A N interstitial next to Al-site Hf (N(i)–Hf(Al)) in AlN (charge +1, spin 1/2, about C1 symmetry, nucleus: N with 1 N at 1.34 Å, 1 Al at 1.80 Å and 1 Hf at 2.05 Å, part of the defect and with the most spin) was studied in HSE06, where its ¹⁴N HFC principal value Aii (lowest in magnitude) equals -5.24 MHz, its principal component of A(¹⁴N) with the second-largest magnitude equals -6.86 MHz, its principal ¹⁴N hyperfine coupling constant of largest magnitude equals 82.1 MHz and its core spin-polarisation contribution to the ¹⁴N Fermi contact term equals -29.2 MHz.
Within HSE06, B on the N site next to B on the N site (BN–BN) in h-BN (at the measured lattice, charge -1, spin 1/2, about Cs symmetry, nucleus: N with 3 B at 1.38 to 1.43 Å, 2.53 Å from the atom with the most spin) is found to have a ¹⁴N HFC principal value Aii (lowest in magnitude) of -0.99 MHz, a principal component of A(¹⁴N) with the second-largest magnitude of -1.10 MHz, a principal ¹⁴N hyperfine coupling constant of largest magnitude of -2.08 MHz and a core spin-polarisation contribution to the ¹⁴N Fermi contact term of 0.30 MHz.